First-principles data

r²SCAN gives Co3Pd5 [P4/mmm] (+3% biaxial strain in the (001) plane, other dimensions held) a density of states within about 0.2 eV of the Fermi level of 0.796 states/eV per atom, a spin polarisation near the Fermi level of -65.40 %, a largest spin moment on one atom of 2.271 μB, an orbital moment of the most magnetic element of 0.105 μB, an energy relative to the unstrained cell of 25.39 meV/atom and a mean in-plane stress, positive in tension of 8.852 GPa.